1. (2×1)-reconstructed Si(100) surface with each dimer atom capped by a single Cl, etch step (*Ge)(*Si)(*SiCl)SiCl + HCl(g) → (*Si)(*SiCl)SiCl2 + *GeH (HCl breaking the Si-Ge back bond; Ge in place of one of the site's Si neighbours), A$_{cell}$ = 1.18 nm²: HSE06-D3(BJ)//r2SCAN+rVV10 with a ωB97M-V cluster correction (remark: not checked against measurements) adsorption energy before reaction (negative if bound) -0.14 eV, reaction energy (from the separated reactants to the product) 0.30 eV